{"compound": "Ca2Pd3", "space_group": "P4/mbm", "method": "PBEsol", "remark": "doubtful", "density of states N(E) averaged over approximately EF ± 0.2 eV [states/eV per atom]": 0.341}
{"compound": "ScW", "space_group": "P4/nmm", "system": "(100) surface, 11.2 Å film", "method": "r²SCAN+SOC", "density of states N(E) averaged over approximately EF ± 0.2 eV [states/eV per atom]": 1.106}
{"compound": "La5AgZn4", "system": "(110) thin film, ≈8 Å thick, Ag → Au substitution at the outermost Ag sites", "method": "r2SCAN", "density of states N(E) averaged over approximately EF ± 0.2 eV [states/eV per atom]": 0.852}
{"compound": "BaCoSi2", "space_group": "Pmmn", "method": "r²SCAN+rVV10", "density of states N(E) averaged over approximately EF ± 0.2 eV [states/eV per atom]": 0.510}
{"compound": "Cr5Fe3", "space_group": "Cmmm", "system": "(010) surface, 5.9 Å film", "method": "PBEsol", "remark": "doubtful", "density of states N(E) averaged over approximately EF ± 0.2 eV [states/eV per atom]": 1.060, "spin polarization around the Fermi energy [%]": -3.61, "largest local spin magnetic moment μ_spin [μB]": 2.661}
{"compound": "Nb5Ru6Pd(001) surface", "space_group": "Immm", "system": "19.1 Å thick layer", "method": "LDA", "density of states N(E) averaged over approximately EF ± 0.2 eV [states/eV per atom]": 0.724}
{"compound": "Ti3Co5Al2", "space_group": "P4/mmm", "method": "WC", "density of states N(E) averaged over approximately EF ± 0.2 eV [states/eV per atom]": 0.767, "spin polarization around the Fermi energy [%]": 10.49, "largest local spin magnetic moment μ_spin [μB]": 0.777}
{"compound": "FePt2Au", "space_group": "R-3m", "method": "PBEsol", "density of states N(E) averaged over approximately EF ± 0.2 eV [states/eV per atom]": 0.646, "mean Fermi speed [10⁵ m/s]": 5.703, "spin polarization around the Fermi energy [%]": -36.84, "isotropic shear modulus μ (Hill approximation) [GPa]": 65.33, "modulus of elasticity (Hill average) [GPa]": 178.6, "stiffness matrix element C11 [GPa]": 368.1}
{"compound": "Ag2In(010) surface", "space_group": "Pnma", "system": "8.4 Å thick layer", "method": "HSE06", "remark": "doubtful", "density of states N(E) averaged over approximately EF ± 0.2 eV [states/eV per atom]": 0.260}
{"compound": "MnGaGe(001) surface", "space_group": "I4/mmm", "system": "11.5 Å thick layer", "method": "r2SCAN", "density of states N(E) averaged over approximately EF ± 0.2 eV [states/eV per atom]": 0.404, "largest local spin magnetic moment μ_spin [μB]": 3.593}
{"compound": "RhPdNiAl(110) surface", "space_group": "F-43m", "system": "6.3 Å thick layer", "method": "r2SCAN", "density of states N(E) averaged over approximately EF ± 0.2 eV [states/eV per atom]": 0.542, "spin polarization around the Fermi energy [%]": -43.50, "largest local spin magnetic moment μ_spin [μB]": 0.944}
{"compound": "LaCo2Ga5(100) surface", "space_group": "Immm", "system": "4.0 Å thick layer", "method": "r2SCAN", "density of states N(E) averaged over approximately EF ± 0.2 eV [states/eV per atom]": 0.626}
{"compound": "BaBi5", "space_group": "Immm", "method": "PBEsol", "remark": "doubtful: it relaxed to a cell whose proportions differ from the given one's by over 8%", "density of states N(E) averaged over approximately EF ± 0.2 eV [states/eV per atom]": 0.628, "isotropic shear modulus μ (Hill approximation) [GPa]": 13.35, "modulus of elasticity (Hill average) [GPa]": 35.93, "Poisson's ratio (Hill)": 0.346, "polycrystalline longitudinal sound velocity [km s⁻¹]": 2.398, "polycrystalline shear wave velocity [km s⁻¹]": 1.165}
{"compound": "1T-palladium diselenide", "method": "HSEsol", "density of states N(E) averaged over approximately EF ± 0.2 eV [states/eV per atom]": 0.300, "mean Fermi speed [10⁵ m/s]": 5.883}
{"compound": "HfZr3Nb", "system": "(010) thin film, slab thickness of about 14 Å, surface indexed in the ordered cell", "method": "PBEsol", "density of states N(E) averaged over approximately EF ± 0.2 eV [states/eV per atom]": 1.353}
{"compound": "SrAuSn2(001) surface", "space_group": "Cmcm", "system": "7.0 Å thick layer", "method": "PBEsol", "remark": "doubtful", "density of states N(E) averaged over approximately EF ± 0.2 eV [states/eV per atom]": 0.531}